DFT results

Formula & Space group & Case & Functional & Remark & Result \\
\hline
tetragonal aluminum monoxycarbide & I-42d & - & rVV10 & doubtful: it includes the strain energy of another functional's geometry & energy of formation -1.40 eV/atom \\
tetragonal Cd2GeSe4 & I-4 & P_Se center, 1 in every 20 substituted & DFT (PBEsol) & - & net spin moment of the cell 1 μB; largest spin moment on one atom 0.326 μB \\
rhombohedral Ta2WB6 & R-3m & - & DFT (r2SCAN) & - & energy of formation -0.45 eV/atom \\
monoclinic In3AsSb2 & Cm & Te_Sb center (next to 5 In and 1 Sb), 1 in every 8 substituted & DFT (PBEsol) & doubtful & substitution energy -0.39 eV \\
V2AlC MAX phase & P63/mmc & As substituting for Al, 1 in 8 & DFT (PBEsol) & - & lattice constant a 2.890 Å; lattice constant c 12.86 Å; mean distance from the doped site to its 12 nearest neighbours 2.771 Å; change in volume per atom -0.518 % \\
(101)-oriented tetragonal SrSc4Zn5 surface & P4/mmm & slab thickness = 10.0 Å & r2SCAN+SOC & doubtful: it includes the strain energy of another functional's geometry & surface energy 1.38 J/m2 \\
tetragonal YScCu & I4mm & - & DFT (r2SCAN) & - & energy of formation -0.14 eV/atom \\
SrAgZn2In & Imm2 & (100) surface, 8.7 Å film & hybrid DFT (HSE06) & - & density of states within about 0.2 eV of the Fermi level 0.427 states/eV per atom \\
monoclinic Al6P4AsSb & Pm & V_As^× center, 48 atoms/cell & DFT (PBEsol) & - & theoretical gap between filled and empty levels 0.000 eV \\
monoclinic Ba2BiSb3O8 & Cm & - & MACE-MPA-0+D3(BJ) (machine-learned potential) & - & volume 20.9 Å³/atom \\
(001)-oriented tetragonal VMo2 surface & I4/mmm & slab thickness = 4.6 Å & DFT (PBEsol) & - & net moment 0.32 μB/atom \\
Cu4Te2S & P21/m & - & DFT (PBEsol) & - & density of states within about 0.4 eV of the Fermi level 0.449 states/eV per atom \\
(0001)-oriented rhombohedral Fe4CoAl2 surface & R-3m & slab thickness = 17.3 Å & DFT (PBEsol) & - & net moment 1.12 μB/atom \\
RuIr2Co & I-4m2 & Ag substituting for Ir (site 1 of 2), 1 in 16 & mBEEF & - & density of states within about 0.4 eV of the Fermi level 0.955 states/eV per atom; spin polarisation near the Fermi level 8.41 %; net spin moment of the cell 16.47 μB \\
triclinic TiMo3S6Te2 & P1 & V_S^× center (site 5 of 6), 24 atoms/cell & r2SCAN+D3(BJ) & - & mean outward shift of the defect site's first shell of neighbours -0.008 Å; largest shift of a host atom 0.089 Å \\
(0001)-oriented rhombohedral IrPt3Ni3 surface & R-3 & slab thickness = 8.6 Å & DFT (r2SCAN) & - & surface energy 1.78 J/m2 \\
TiBr2 & C2/m & sheet, 1 layer & r2SCAN+rVV10+SOC & - & electron affinity 4.24 eV \\
(100)-oriented tetragonal YZnSn2 surface & P4/nmm & slab thickness = 6.5 Å & HSEsol & - & density of states within about 0.2 eV of the Fermi level 0.500 states/eV per atom \\
orthorhombic ZrSbSe & Immm & - & hybrid DFT (HSE06) & - & theoretical band gap 0.00 eV \\
rhombohedral HfGe5N8 & R-3m & V_N^× center (next to 3 Ge and 1 Hf), 28-atom supercell, elemental reference states & r2SCAN+SOC & - & defect formation energy 1.73 eV \\
hexagonal Sr6Cu5AgZn6 & P-6 & - & hybrid DFT (HSE06) & - & theoretical band gap 0.00 eV \\
rhombohedral ordered In0.5Ga0.5AlO3 & R3m & Zn_Ga center, 1 in every 4 substituted & PET-OMat-S+D3(BJ) (machine-learned potential) & - & substitution energy 2.44 eV \\
tetragonal CrCo5Ga4 & P4/mmm & - & optPBE-vdW & - & net moment 0.36 μB/atom \\
TmAgSe2 & P212121 & - & MS-PBEl & - & net moment 0.47 μB/atom \\
CrIr3 & Pm-3m & (111) surface, 6.5 Å film & BLYP & doubtful: it includes the strain energy of another functional's geometry & surface energy 1.97 J/m2 \\
(010)-oriented monoclinic Ti3In2Se6 surface & C2/m & slab thickness = 10.6 Å & GAM & - & density of states within about 0.2 eV of the Fermi level 0.608 states/eV per atom \\
Al2PAs & P-4m2 & Si substituting for As, 1 in 8 & DFT (PBEsol) & doubtful & net spin moment of the cell 0.329 μB; largest spin moment on one atom 0.055 μB \\
(110)-oriented tetragonal TaAu surface & P4/mmm & slab thickness = 12.2 Å & DFT-LDA & - & work function 4.68 eV \\
(010)-oriented monoclinic SrVO3 surface & P21/m & slab thickness = 5.9 Å & HLE17 & - & largest spin moment on one atom 1.103 μB \\
Sc2MgS4 thiospinel & - & - & DFT (r2SCAN) & - & energy of formation -2.07 eV/atom \\
monoclinic Zr2CoSi2 & C2/m & - & WC & doubtful: it includes the strain energy of another functional's geometry & energy of formation -0.97 eV/atom \\
half-Heusler ErNiSb & F-43m & - & PBEsol+DMFT & - & largest lasting moment of a d shell in the paramagnet 0.036 μB; largest instantaneous moment of a d shell 0.951 μB \\